DFT results

[r²SCAN] intermetallic La2Ag4Zn3 (Fmmm): La 5d partial density of states at the Fermi level per eV per La atom = 1.08, La 4f partial density of states at the Fermi level per eV per La atom = 0.11, Ag 4d partial density of states at the Fermi level per eV per Ag atom = 0.036, Zn 3d partial density of states at the Fermi level per eV per Zn atom = 0.009
[r²SCAN] intermetallic MnAu2 (I4/mmm): Mn 3d partial density of states at the Fermi level per eV per Mn atom = 0.28, Au 5d partial density of states at the Fermi level per eV per Au atom = 0.049